Computed values

Crystal & Space group & Case & Functional & Remark & Result \\
\hline
CaGeO3 wollastonite & P-1 & N on O's site, site 2i at 0.26 0.32 0.27 & hybrid DFT (HSE06) & - & spectral width of the emission at T = 300 K (h⁺ capture, initial q = -1) 0.73 eV \\
thoreaulite (Ta$_2$SnO$_6$) & - & N-for-O substitution, Wyckoff site 8f, x = 0.22, y = 0.06, z = 0.35, optimal growth conditions for forming this defect & r2SCAN with HSE06 band edges & further charges may be stable & E$_f$(q = 0, E$_F$ = E$_{VBM}$) 2.36 eV; E$_f$(q = -1, E$_F$ = E$_{VBM}$) 2.93 eV \\
orthorhombic iron disilicide & - & N-for-Si substitution, Wyckoff position 16g (0.13, 0.23, 0.45), chemical potential limit giving the lowest defect formation energy & r2SCAN with HSE06 band edges & - & E$_f$(q = +1, E$_F$ = E$_{VBM}$) 4.37 eV; E$_f$(q = 0, E$_F$ = E$_{VBM}$) 4.74 eV; E$_f$(q = -1, E$_F$ = E$_{VBM}$) 5.42 eV; E$_f$(q = -3, E$_F$ = E$_{VBM}$) 7.38 eV \\
AgCaSb(100) slab & Pnma & terminated by Ca over Ag & DFT (r2SCAN) & The ionisation energy lies outside the usual range, so it may be wrong & surface formation energy 0.74 J m⁻² \\
Ba4Zr3TiO12 & P4/mmm & (001) surface, ending in ZrO2 over BaO, ZrO2, BaO and ZrO2, from the bulk band edges & DFT (r2SCAN) & - & ionisation energy 5.61 eV \\
Co$_3$Sb$_4$O$_6$F$_6$ & R3 & - & r2SCAN+U & - & formation energy per atom -1.91 eV atom⁻¹ \\
AgZnGaTe3 & Cm & (010) surface, ending in AgZnGaTe3 over AgZnGaTe3, from the bulk band edges & r2SCAN+rVV10 & - & ionisation energy 4.85 eV \\
Ga$_2$Co$_3$La & P6/mmm & neutral vacant Co site, 6l site at (0.18, 0.36, 0), under Co-rich conditions & DFT (r2SCAN) & - & formation energy 0.22 eV \\